1. clean β-Ga2O3(010) surface, reaction Ga(SCH3)2* + CH3SH(g) → Ga(SCH3)3* + H* (on O) at a top Ga atom (originally bonded to 3 O), 1.37 nm² cell: rev-vdW-DF2//r2SCAN+rVV10 (remark: not checked against measurements; a state may be metastable; the surface is metastable, as it has a lower form) ΔE_uptake of the ligand -1.36 eV
2. gas-phase dissociation W(CO)5(PMe3) → W(CO)5 + PMe3: r2SCAN-D4//ωB97X-D3(BJ) (remark: not checked against measurements) dissociation energy at 0 K 2.30 eV